monoclinic Li₅SbO₅ (C2/m, no. 12), ε = +3% along [001], all other strain components zero / PBE (remark: doubtful) / harmonic average of the effective mass of holes over crystal directions 2.232 m_e
monoclinic Li₃As₂SbO₆ (C2/m, no. 12) / PBE+U / harmonic average of the effective mass of holes over crystal directions 1.397 m_e
rhombohedral AlInSc₂O₆ (R3, no. 146), -2% (0001) biaxial strain / LDA (remark: doubtful) / harmonic average of the effective mass of holes over crystal directions 2.523 m_e
SiGe (P-3m1) / WC / harmonic average of the effective mass of holes over crystal directions 0.174 m_e